Calculated properties

Within r²SCAN+rVV10, monoclinic PtNb3O8 (space group Cm, monoclinic) is found to have a volume of 13.8 Å³ per atom.

trigonal Si5Ge6C (space group P3m1, trigonal) (+0.75% uniaxial strain along [0001]) was studied in GFN1-xTB (tight binding), where its volume equals 21.6 Å³ per atom.